First-principles data

Ba2NbSnO6 (Fm-3m) / r2SCAN meta-GGA / reflectance (589 nm): 9.343 % / RI at 589 nm: 1.879 / Im(ñ) at 589 nm: 0.040 / RI at 193 nm: 1.578 / Im(ñ) at 193 nm: 0.918
Heusler AlNi2Ti / MS-B86bl / reflectance (589 nm): 47.10 % / RI at 589 nm: 3.993 / Im(ñ) at 589 nm: 2.294 / RI at 193 nm: 1.525 / Im(ñ) at 193 nm: 1.899
Sn11Si (C2) / DFT (PBEsol) / reflectance (589 nm): 68.31 % / RI at 589 nm: 4.003 / Im(ñ) at 589 nm: 5.050 / RI at 193 nm: 0.465 / Im(ñ) at 193 nm: 2.119
In5CP4 (I4/m) / DFT (PBEsol) / reflectance (589 nm): 48.23 % / RI at 589 nm: 4.780 / Im(ñ) at 589 nm: 1.877 / RI at 193 nm: 1.408 / Im(ñ) at 193 nm: 2.213
VZrB4 (P6/mmm) / optB86b-vdW / reflectance (589 nm): 50.30 % / RI at 589 nm: 2.785 / Im(ñ) at 589 nm: 2.844 / RI at 193 nm: 2.374 / Im(ñ) at 193 nm: 1.901
Li4Ag3 (I4/mmm) / DFT (PBEsol) (remark: doubtful: it relaxed to a cell whose proportions differ from the given one's by over 8%) / reflectance (589 nm): 86.59 % / RI at 589 nm: 0.613 / Im(ñ) at 589 nm: 3.959 / RI at 193 nm: 0.777 / Im(ñ) at 193 nm: 1.172
ZrTaHf (P3m1) / r2SCAN meta-GGA (remark: doubtful) / reflectance (589 nm): 52.99 % / RI at 589 nm: 3.682 / Im(ñ) at 589 nm: 3.067 / RI at 193 nm: 1.465 / Im(ñ) at 193 nm: 2.131
SrCu2O3 (Pmmn) / DFT (PBEsol) / reflectance (589 nm): 20.26 % / RI at 589 nm: 1.500 / Im(ñ) at 589 nm: 1.129 / RI at 193 nm: 1.475 / Im(ñ) at 193 nm: 0.923
Sc2GeO2 (I4/mmm) / r2SCAN meta-GGA / reflectance (589 nm): 13.15 % / RI at 589 nm: 0.990 / Im(ñ) at 589 nm: 0.774 / RI at 193 nm: 1.302 / Im(ñ) at 193 nm: 1.252
Ni3PtPdGeSi3 (Pm) / r2SCAN meta-GGA / reflectance (589 nm): 58.56 % / RI at 589 nm: 3.031 / Im(ñ) at 589 nm: 3.607 / RI at 193 nm: 1.780 / Im(ñ) at 193 nm: 2.233
ordered Mg0.75Cd0.25Te (Pm-3m) / TM / reflectance (589 nm): 33.82 % / RI at 589 nm: 3.762 / Im(ñ) at 589 nm: 0.245 / RI at 193 nm: 1.313 / Im(ñ) at 193 nm: 2.534
tungsten trioxide (P4/nmm) / DFT (PBEsol) (remark: doubtful: two programs disagree under PBEsol) / reflectance (589 nm): 28.66 % / RI at 589 nm: 3.067 / Im(ñ) at 589 nm: 0.809 / Im(ñ) at 193 nm: 0.440; vs measured: WO3 (P21/c): refractive index = 2.3
AlGa2NiRu2TiHf2 (Pm) / r2SCAN meta-GGA / reflectance (589 nm): 52.59 % / RI at 589 nm: 3.633 / Im(ñ) at 589 nm: 3.031 / RI at 193 nm: 1.347 / Im(ñ) at 193 nm: 2.336
TiCo6Si4 (P-6m2) / r2SCAN meta-GGA / reflectance (589 nm): 52.65 % / RI at 589 nm: 3.302 / Im(ñ) at 589 nm: 3.064 / RI at 193 nm: 2.080 / Im(ñ) at 193 nm: 2.336
Li4Rh2AlGa (P-4m2) / SCAN+rVV10 / reflectance (589 nm): 68.59 % / RI at 589 nm: 1.774 / Im(ñ) at 193 nm: 1.058
Mg6Ba2Ge3 (P-62m) / DFT (PBEsol) / reflectance (589 nm): 55.27 % / RI at 589 nm: 3.607 / Im(ñ) at 589 nm: 3.321 / RI at 193 nm: 0.586 / Im(ñ) at 193 nm: 1.614